- HgSnF6 (R-3): PBEsol (remark: doubtful) unit-cell edge length a 5.398 Å
- disilver telluride (P63/mmc): r2SCAN unit-cell edge length a 4.574 Å, length of lattice vector c 8.421 Å, ρ_calc 7.473 g cm⁻³, ⟨d_NN⟩ 2.793 Å [measured: Ag2Te (hessite, monoclinic, P21/c): density 8.4 g/cm³ (specific gravity of mineral)]